1. Rb2HgPu3O12 [P-1]: r2SCAN+U cell volume per atom 17.5 Å^3/atom
2. BaPdNp2S4 [Cmcm, no. 63]: DFT (r2SCAN) effective mass of electrons 0.90 m_e
3. Mg2CoI6 [P-31m, no. 162]: r2SCAN+U+rVV10 ab-plane effective electron mass 5.2 m_e
4. NaTl2InBr6 [R-3, no. 148]: r2SCAN+rVV10 shifted to the HSE06 gap zero-frequency electronic refractive index 2.01, high-frequency dielectric constant 4.03, refractive index at 589 nm 2.08, long-wavelength birefringence 0.020, refractive-index anisotropy at 589 nm 0.020, Abbe number 19
5. C14H8O2N2Br2 [P-1, no. 2]: r2SCAN+rVV10 shifted to the HSE06 gap real part of the refractive index at 589 nm with the electric field 42° off the a axis 1.59, principal refractive index at 589 nm (39° from b) 2.33, n (λ = 589 nm, E at 24° to c) 3.44
6. CaNiGa3 [Cmcm, no. 63]: DFT (r2SCAN) E_form -0.50 eV/atom
7. Ni7Sn8 [P2/m, no. 10]: DFT (r2SCAN) mean Bader atomic volume of nickel 13.5 Å³, mean Bader atomic volume of tin 20.1 Å³
8. orthorhombic BaSi2 [Pnma, no. 62]: DFT (r2SCAN) stiffness coefficient c11 47.7 GPa, stiffness coefficient c12 22.4 GPa, stiffness coefficient c13 23.2 GPa, stiffness coefficient c22 65.5 GPa, stiffness coefficient c23 20.4 GPa, stiffness coefficient c33 62.3 GPa
9. TiVCrFe [P4mm, no. 99]: DFT (r2SCAN) interband part of Im ε(ω) at a photon energy of 0.5 eV 33, interband part of Im ε(ω) at a photon energy of 0.75 eV 33, interband part of Im ε(ω) at a photon energy of 1 eV 35, interband part of Im ε(ω) at a photon energy of 1.25 eV 29, interband part of Im ε(ω) at a photon energy of 1.5 eV 30, interband part of Im ε(ω) at a photon energy of 2 eV 23
10. LaYSc2S4 [P2/m, no. 10]: DFT (r2SCAN) plasma energy ħω_p 5.46 eV, root-mean-square Fermi velocity 6.73 ×10⁵ m/s, figure of merit ρ_0λ 11.9 ×10⁻¹⁶ Ω m², lowest Drude plasma frequency 5.29 eV, maximum plasma energy ħω_p 5.74 eV, best-axis ρλ 10.8 ×10⁻¹⁶ Ω m²
11. AuZn7 [Fm-3m, no. 225]: DFT (r2SCAN) n(Au 5d) per atom summed over filled states 9.8, occupied Au 5d band centre relative to E_F -5.64 eV, n(Zn 3d) per atom summed over filled states 10, occupied Zn 3d band centre relative to E_F -8.04 eV
12. TaNi2Te2S [P2_1/m, no. 11]: r2SCAN+rVV10 V_zz at the Ta nucleus -16.6 ×10²¹ V/m², asymmetry parameter η of the Ta EFG tensor 0.05, Ta quadrupolar coupling magnitude 1275 MHz, highest-frequency Ta NQR line 273 MHz, V_zz at the S nucleus -8.16 ×10²¹ V/m², asymmetry parameter η of the S EFG tensor 0.41